DFT results

formula, space group, system, theory, remark, work function [eV]
δ-Ni2Al3, P-3m1, "(0001) surface, 9.8 Å film", GGA-PBE, -, 4.04
CoNi2, -, "(0001) film, about 12 Å thick ({111} on the underlying cubic axes)", DFT-LDA, -, 5.29
NbMoAs4, C2/m, "(100) surface, 8.4 Å film", r²SCAN+rVV10, -, 4.92
cobalt copper silicide (CoCuSi2), "Pmc2_1, No. 26", "(010)-oriented surface, thickness t = 11.3 Å", GGA-PBEsol, -, 4.07
Ta-W compound TaW2, "Fmmm, No. 69", "(001)-oriented surface, thickness t = 20.3 Å", r²SCAN, -, 4.92
BrClGe4P2, -, "point defect Te_Cl in a sheet, substitution level 1/4", GGA-PBEsol, doubtful, 5.34
I2Li4O, -, "neutral point defect Va_I in a sheet, 28-atom supercell", GGA-PBEsol, -, 2.91
CoGePtSi, "P2_1, No. 4", "(100)-oriented surface, thickness t = 9.5 Å", GGA-PBEsol, -, 4.71
hafnium zirconium nitride (HfZr2N3), "P-3m1, No. 164", "(10-10)-oriented surface, thickness t = 11.0 Å", GGA-PBE, -, 3.78
titanium molybdenum silicide (TiMoSi4), "F222, No. 22", "(110)-oriented surface, thickness t = 8.0 Å", DFT-LDA, -, 4.48
NiAs-type BiPt, -, "(10-10)-oriented surface, thickness t = 15.1 Å", GGA-PBEsol, -, 4.15
BrPTi2, "P-6m2, No. 187", "(11-20)-oriented surface, thickness t = 10.1 Å", GGA-PBE, -, 3.57
Zr2CN, R-3m, "(11-20) surface, 8.2 Å film", r²SCAN, -, 2.93
zirconium tungsten carbide (ZrWC2), "P-6m2, No. 187", "(11-20)-oriented surface, thickness t = 9.1 Å", AM05, -, 2.91
tantalum carbide (TaC), -, "(110)-cut slab, roughly 10 Å in thickness, outermost Ta sites occupied by V", PW91, -, 4.44
S2Se10Sn4TaV, -, two-dimensional crystal, r²SCAN, doubtful, 5.80